Within DFT (r2SCAN), Ag2 La1 Zn3 (P6/mmm) is found to have a ρλ along the worst axis of 13.1 ×10⁻¹⁶ Ω m². Ag2 Co3 F8 (C2/m) was studied in r²SCAN+U, where its Curie–Weiss temperature equals 9.7 K.